We ran r²SCAN on a neutral missing Sn atom (next to 4 S and 2 Se) in a sheet of SnSSe (24-atom cell, from the pure elements) and found that its formation enthalpy is 4.46 eV.

When the Hf₂Pt₂AlSb (110) surface in I4̄2d (6.6 Å film) is calculated with HISS+SOC, the work function is 4.21 eV.

When the HfPdSi₂ (010) surface in Pmc2₁ (20.9 Å film) is calculated with PBEsol, the density of states N(E) averaged over approximately EF ± 0.2 eV is 0.570 states/eV per atom.

When a neutral missing Al atom (site 1 of 3) in Sr₂CaAl₉ in R3̄m (48-atom cell, from the pure elements) is calculated with MS-B86bl (remark: doubtful: it includes the strain energy of another functional's geometry), the formation enthalpy is 1.04 eV.

We ran PET-OMAD-S (machine-learned potential) on the ZnIn₂GeN₄ (100) surface in I4̄2m (4.8 Å film) and found that its γ_surf is 2.40 J/m².

When a Re-on-Y substitution in zircon-type yttrium orthovanadate (1 in 8) is calculated with PBEsol, the net spin magnetisation per cell is 2 Bohr magnetons and the largest atomic spin magnetic moment is 1.136 Bohr magnetons.

We ran LDA on the (100) surface of ZrNb2N in P4/nmm (6.6 Å film) (remark: doubtful: it includes the strain energy of another functional's geometry) and found that its γ_surf is 2.75 J/m².

When Co3Cu in P4/mmm is calculated with MS-B86bl, the magnetic moment per atom is 1.29 Bohr magnetons per atom.

We ran MS0 on AuAg₄ in I4/mmm and found that its density of states N(E) averaged over approximately EF ± 0.2 eV is 0.242 states/eV per atom.

When a Br-on-F substitution (site 2 of 5) in CsBC₂F₈ in P2₁/m (1 in 16) is calculated with r²SCAN, the length of lattice vector a is 6.044 Å, the lattice constant b is 7.461 Å, the c-axis lattice parameter is 8.469 Å, the average distance from the dopant atom to the nearest neighboring atom is 1.973 Å and the relative change in mean atomic volume is 7.843 %.

When Ta₄Nb₅ in I4/mmm is calculated with r2SCAN+SOC (remark: doubtful: it includes the strain energy of another functional's geometry), the formation energy from the elements is 0.00 eV/atom.

We ran PET-OMAD-S+D3(BJ) (machine-learned potential) on ordered Hg₀.₂Zn₀.₈Te in Imm2 and found that its formation energy from the elements is -0.25 eV/atom.

When FeBi₂HfO₆ in P2₁/c is calculated with r²SCAN, the hole effective mass (harmonic mean over directions) is 5.112 m_0 and the largest atomic spin magnetic moment is 3.536 Bohr magnetons.

When the (110) surface of Zr2Ni2GeSb in I-42d (4.2 Å film) is calculated with r²SCAN, the density of states N(E) averaged over approximately EF ± 0.2 eV is 1.018 states/eV per atom.

When the Co₂PtNi (100) surface in I4/mmm (7.2 Å film) is calculated with PBEsol, the work function is 5.00 eV.

When β-Y₂NCl₃ is calculated with PBEsol, the electron band mass is 1.40 m_0.

We ran rVV10 on an In-on-Si substitution in silicon disulfide in P2₁/c (1 in 12) and found that its net spin magnetisation per cell is 0.933 Bohr magnetons and its largest atomic spin magnetic moment is 0.126 Bohr magnetons.

When Rh₄Pt in I4/m is calculated with LDA, the density of states N(E) averaged over approximately EF ± 0.2 eV is 1.456 states/eV per atom.

When the MoNi₅ (101̄0) surface in P6̄2m (3.8 Å film) is calculated with PBEsol, the γ_surf is 2.88 J/m².

When an Y-on-Mo substitution in molybdenum trioxide-II (1 in 8) is calculated with r2SCAN+rVV10, the length of lattice vector a is 3.960 Å, the lattice constant b is 3.689 Å, the c-axis lattice parameter is 7.215 Å, the doped-site bond distance d_avg, averaged over the 4 nearest neighbours is 2.228 Å and the relative change in mean atomic volume is 1.468 %.

When RaAlSiH in P3m1 is calculated with HSE06, the median optical transition energy is 3.542 eV.

We ran PBEsol on the ordered Sc₀.₄In₀.₂Ga₀.₄N (010) surface in C2/m (9.0 Å film) and found that its γ_surf is 0.96 J/m².

When a free-standing 2D crystal of germanium diiodide in P6₃mc (4 layers) is calculated with rev-vdW-DF2 (remark: doubtful), the electron affinity χ is 3.73 eV.

We ran r²SCAN on the (11-20) surface of CdGaAsS in R3m (16.2 Å film) and found that its ionisation energy is 5.57 eV.

When PtSe in P4₂/m is calculated with PET-OMat-S (machine-learned potential), the formation energy from the elements is -0.29 eV/atom.

We ran r²SCAN on a Zn-on-Ga substitution (site 2 of 3) in Ca₂Pd₃AuGa₄ in C222 (1 in 12) and found that its energy of substitution is 0.32 eV.

Experiment gives undoped Ca2Nb2O7 (phase not stated) a band gap of 4.3 eV (powder). We ran DD-r2SCANH on K substituting for Nb in Ca2Nb2O7 in Fd-3m (1 in 8) and found that its calculated maximum gap around the Fermi energy is 2.342 eV, its calculated energy separation between the highest filled and lowest empty states is 1.178 eV, its net spin magnetisation per cell is 4 Bohr magnetons and its largest atomic spin magnetic moment is 0.823 Bohr magnetons.

We ran SevenNet-0+D3(BJ) (machine-learned potential) on Te2O3ClF in P1 and found that its bulk modulus B0 is 24 GPa.

When Au₈Ag₂InSn in C2/m is calculated with PBEsol, the density of states N(E) averaged over approximately EF ± 0.4 eV is 0.281 states/eV per atom and the formation energy referenced to the C2/m phases of Au₄AgIn and Au₄AgSn is 1.016 meV atom⁻¹.

When Sn₂Ge₃C in Cm is calculated with PBEsol, the Debye temperature derived from elastic moduli is 306.6 K.

When a neutral Sb interstitial in Ba₂AuSb in P4/mmm (32-atom cell, from the pure elements) is calculated with r²SCAN (remark: doubtful), the formation enthalpy is 0.37 eV.

When an Al-on-Ga substitution (next to 2 As and 2 Se) in AgGa₃As₂Se₂ in P4̄m2 (1 in 12) is calculated with BLYP (remark: doubtful: it includes the strain energy of another functional's geometry), the energy of substitution is -0.95 eV.